SrTcO$_3$ (Pnma), transition: Néel
functional: r2SCAN linear response
linear-response Curie–Weiss temperature Θ$_{CW}$: -941 K
magnon band width W$_{mag}$ (linear-response method): 218 meV
spin-wave velocity v$_{sw}$ from linear-response theory: 77.7 km/s

CaMn$_2$Si$_2$ (I4/mmm), transition: Néel
functional: PBE linear response
linear-response Curie–Weiss temperature Θ$_{CW}$: 1311 K